First-principles data

When N in place of O at the 180° domain wall on (010) in polar orthorhombic (Pca21) HfO2 (with the tetragonal pattern reversed and the polar layers in register, which is locally Pbca, charge -1, defect at (0.25, 0.25, 0.25) of the non-polar parent's cell, 4-fold O site, one defect per 53 Å² of wall) is calculated with r2SCAN+rVV10 (remark: not checked against measurements; uncorrected for its images' field, which can attract the wall), the defect-to-DW binding energy (positive means attraction) is 0.009 eV and the absolute energy difference between the two domains is 0.000 eV.
When Y in place of Hf at the 180° domain wall on (010) in polar orthorhombic (Pca21) HfO2 (with the tetragonal pattern kept and the polar layers in register, at -1% biaxial strain across the polar axis, charge -1, defect at (0, 0, 0) of the non-polar parent's cell, one defect per 53 Å² of wall) is calculated with r2SCAN on r2SCAN+rVV10 geometries (remark: not checked against measurements; the wall is held partway through a step, so it depends on the defects' spacing; uncorrected for its images' field, which can attract the wall), the defect-to-DW binding energy (positive means attraction) is 0.032 eV.
We ran r2SCAN on r2SCAN+rVV10 geometries on O_N at the 180° (10-10) domain wall in wurtzite AlN (the zigzag inversion boundary IDB*, at +4% biaxial strain across the polar axis, charge +1, one defect per 94 Å² of wall) (remark: not checked against measurements; uncorrected for its images' field, which can attract the wall) and found that its defect-to-DW binding energy (positive means attraction) is 0.098 eV and its absolute energy difference between the two domains is 0.000 eV.
When a vacancy of oxygen at the 180-degree domain wall on (010) in polar orthorhombic (Pca21) ZrO2 (with the tetragonal pattern reversed and the polar layers in register, which is locally Pbca, charge +2, defect at (0.25, 0.75, 0.25) of the non-polar parent's cell, 3-fold O site, one defect per 54 Å² of wall) is calculated with HSE06 on r2SCAN+rVV10 geometries (remark: not checked against measurements; uncorrected for its images' field, which can attract the wall), the defect-to-DW binding energy (positive means attraction) is -0.002 eV and the absolute energy difference between the two domains is 0.001 eV.